First-principles data

| crystal | space group | functional | remark | result |
|---|---|---|---|---|
| CuAu3Sc4 | P4/mmm | DFT-r2SCAN | - | lattice parameter a 3.350 Å; c lattice constant 13.43 Å; crystallographic density D_x 9.192 g cm⁻³; mean nearest-neighbour (NN) spacing 2.893 Å; minimum distance from Cu to its nearest neighbors 2.846 Å; distance from copper to the furthest atom in its first coordination sphere 2.846 Å |
| IrMo2O6 | P-3m1 | DFT-r2SCAN | not the ground state | lattice parameter a 3.515 Å; c lattice constant 8.354 Å; crystallographic density D_x 8.918 g cm⁻³; mean nearest-neighbour (NN) spacing 2.100 Å; minimum distance from Mo to its nearest neighbors 2.113 Å; distance from molybdenum to the furthest atom in its first coordination sphere 2.148 Å |